Simulation summary

| compound | symmetry | case | method | remark | migration barrier (within the (001) plane) [eV] | upper bound on the migration barrier (in all three dimensions) [eV] | top of the highest hop in which the guest moves (above the lowest guest-vacancy pair) [eV] |
|---|---|---|---|---|---|---|---|
| titanium diboride | P6/mmm | vacancy-assisted Ni migration, substitutional on the Ti site, paired with V_Ti | PBEsol on r²SCAN geometries | not checked against measurements; an upper bound; activation energies built on it missed their lab check | 4.92 | 8.74 | 1.57 |